Sn on Ga's site in alpha-Ga2O3 (R-3c) (charge +1, no free-carrier scattering, 1e20 defects/cm³, averaged over directions) was studied in PBEsol (partly with r2SCAN force constants) + T-matrix and Boltzmann transport (remark: the same calculation in r2SCAN missed its lab check on dopants that give free carriers; the defect's scattering is probably a little low), where its lattice thermal conductivity κ$_{L}$ at 200 K equals 24.6 W/m·K, its lattice thermal conductivity κ$_{L}$ at 400 K equals 10.6 W/m·K and its lattice thermal conductivity κ$_{L}$ at 600 K equals 6.94 W/m·K.
Within ωB97X-D3(BJ), gaseous TiF(OH)3 (name: fluorotrihydroxotitanium) is found to have a ZPE of 1.115 eV, a harmonic frequency of the softest vibrational mode of 172 cm⁻¹ and a highest vibrational frequency in the harmonic approximation of 3942 cm⁻¹.
An O atom (bonded to 2 Ga and 1 Zn at 1.87 to 2.05 Å) in amorphous In-Ga-Zn-O (In:Ga:Zn = 2:1:2) (undefected host, quenched structure no. 2) was studied in r²SCAN (remark: such values missed their lab check; a learned potential made the glass), where its oxygen-17 quadrupolar coupling C_Q equals 4.40 MHz and its asymmetry η$_{Q}$ of the quadrupole coupling tensor equals 0.28.
Within transition-state theory on rev-vdW-DF2//r2SCAN+rVV10, the reaction [C2H5S]* + HfCp(NMe2)3 → NMe2* + [C2H5S]Hf(C5H5)(NMe2)2 (HfCp(NMe2)3 = (cyclopentadienyl)tris(dimethylamido)hafnium) at a full inhibitor layer of diethyl sulfide (bound by Et2S → C2H5S* + C2H5*; 2.7 per nm²) on clean W(110) (A = 1.48 nm², P = 10 Pa) (remark: not checked against measurements; from a constrained structure, not a true saddle; with estimated vibrations) is found to have a log10[k(250 °C)/s⁻¹] for the adsorbed precursor state reacting of -17.2.
Within harmonic transition-state theory on optB88-vdW//rev-vdW-DF2, SiSiSi* → Si$_{2}$* + Si* on Rh(111) (remark: the same calculation in rev-vdW-DF2 missed its lab check on barriers; an adsorbate's atoms are at most weakly bonded to each other) is found to have a log10 of the forward rate constant in s⁻¹ at 200 °C of 11.6, a log10 of the forward rate constant in s⁻¹ at 300 °C of 11.8, a log10 of the forward rate constant in s⁻¹ at 400 °C of 11.9 and a 300 °C reverse rate constant per site at unit coverages, log10(k/s⁻¹) of 10.7.
Within RPBE on r2SCAN geometries, a Ru interstitial ($\mathrm{Ru_{i}}$) in TiTaN$_{2}$ (titanium tantalum nitride) (I4$_{1}$/amd) (atomically ordered alloy) (remark: not checked against measurements) is found to have an E$_{sol}$(Ru) vs. bulk Ru of 7.60 eV.
Al on Ti's site next to a vacancy of Ti in α-Ti (P63/mmc) (in the lowest form on its migration path) was studied in PBEsol (remark: a rival form or path lies close; this method missed its lab check), where its P$_{min}$, lowest principal value of the elastic dipole tensor P$_{ij}$ (P > 0 for expansion) equals -7.1 eV, its P$_{2}$, elastic dipole tensor eigenvalue with P$_{1}$ ≤ P$_{2}$ ≤ P$_{3}$ (positive for expansion) equals -6.1 eV and its largest principal value of the elastic dipole tensor (positive for lattice expansion) equals -5.5 eV.
Within PBEsol on r2SCAN+rVV10 geometries, a free-standing (110) film of 4 cation layers cut from non-polar orthorhombic (Pbcn) HfO2 (indexed on a 4.9 × 5.7 × 5.2 Å cell, with 2 H2O taken up on each face per 39 Å² cell) (remark: not checked against measurements; sensitive to the arrangement of H) is found to have an unsigned vacuum potential jump ΔV$_{vac}$ between opposite faces of 0.01 eV.
Within r²SCAN, an O atom (bonded to 2 In and 2 Zn; 3.79 Å from the defect) at interstitial H (charge -1; as a hydroxyl; nearest metals In at 2.5 Å, In at 2.6 Å, In at 2.6 Å, Ga at 2.9 Å and In at 3.0 Å) in amorphous In-Ga-Zn-O (In:Ga:Zn = 1:2:1) (remark: not checked against measurements; a learned potential made the glass; it may ionize in a larger cell; metals trap two of the electrons, and in HSE06 such forms are almost never as stable as charge +1; includes a lasting rearrangement of the glass; without the cell's charged background, about 0.2 eV higher per unit of positive charge; with the core hole its sign may differ) is found to have an initial-state O 1s core-level binding energy shift relative to the O average in the defect-free film of -0.01 eV and a ΔE$_{B}$(O 1s, initial state) with respect to the same site in the defect-free cell of 0.10 eV.
Within HSE06-D3(BJ)//r2SCAN+rVV10, the etch step (*O)3SiF + CF2(g) → (*O)2SiF-CF2-*O (CF2 inserting into the Si-O back bond) on α-cristobalite SiO$_{2}$(101) with a surface fluorine density of 4.9 nm⁻² (1.63 nm² slab model) (remark: r2SCAN+rVV10 missed its lab check on barriers) is found to have an activation energy from the adsorbed state of 0.59 eV, an E$_{TS}$ (relative to separated reactants) of 0.40 eV, a backward barrier of 1.08 eV and an overall energy barrier (largest rise from any state to a later one) of 0.59 eV.
the Σ5 (310)[001] symmetric tilt grain boundary in CsCl-type RhAl was studied in PBEsol + Landauer transport (remark: the same calculation in r2SCAN missed its lab check on pure metals' clean boundaries), where its area-specific resistance equals 1.97 fΩ m², its average electron reflection coefficient equals 47.7 % and its Landauer–Büttiker conductance per unit area equals 0.2419 ×10¹⁵ S/m².
Within r²SCAN, an In atom (bonded to 6 O; 3.67 Å from the defect) at interstitial H (charge +1; as a hydroxyl; nearest metals Zn at 2.4 Å, Zn at 2.4 Å, Ga at 2.7 Å, In at 2.9 Å and Zn at 3.4 Å) in a-InGaZnO$_{4}$ (low density, 4.75 g/cc) (remark: such values missed their lab check, which had only other elements; a learned potential made the glass) is found to have a ¹¹⁵In quadrupolar coupling constant C_Q of -252 MHz and an asymmetry η$_{Q}$ of the quadrupole coupling tensor of 0.64.